cubic RhAl (No. 221), bound He–vacancy pair, with the vacancy on the Al site,, He next to 8 Rh and 6 Al by r²SCAN → smallest ħω of the three localized He modes in a rigid host lattice 60 meV, He LVM energy (middle of 3 modes, fixed host) 60 meV, highest He vibrational frequency ħω in the rigid-lattice approximation 60 meV